Calculated properties

Cs<sub>2</sub>KOCl [No. 123] by r²SCAN => formation energy per atom -1.52 eV per atom
CdFe<sub>2</sub>SiP [No. 107] by RPA@r²SCAN => formation energy per atom -0.13 eV per atom
KTlGeCl6 [F-43m] by HSE06 => formation energy per atom -1.23 eV per atom
ZrTiHf<sub>2</sub>O<sub>8</sub> [No. 21] by HSE06 (remark: doubtful: it includes the strain energy of another functional's geometry) => formation energy per atom -3.58 eV per atom
Ba<sub>2</sub>CaTaSe<sub>6</sub> [No. 12] by r²SCAN => formation energy per atom -1.62 eV per atom
Fe<sub>2</sub>Mn<sub>5</sub>CoAl<sub>4</sub> [No. 107] by r²SCAN => formation energy per atom -0.21 eV per atom
Ta2Pt3 [I4/mmm] by GGA-PBEsol => formation energy per atom -0.60 eV per atom
Zr<sub>2</sub>InN [No. 166] by HSE06 => formation energy per atom -1.15 eV per atom